Simulation summary

| Formula | Symmetry | Case | Method | Result |
|---|---|---|---|---|
| CsSrCO3F | P-6m2 | +1.5% biaxial strain in the (11-20) plane, other dimensions held | DD-RSH-CAM | calculated minimum direct band gap 9.000 eV |
| rhombohedral potassium metaniobate | - | -1.5% uniaxial strain along [1-100] | HSEsol | calculated minimum direct band gap 4.343 eV |
| LiYTe2 | P3m1 | - | HSE06 | calculated minimum direct band gap 2.971 eV; reciprocal of the direction-averaged inverse hole effective mass 0.358 m0 |
| Cs2TiBr5I | I4mm | -1% biaxial strain in the (110) plane | r2SCAN+rVV10 | calculated minimum direct band gap 1.315 eV |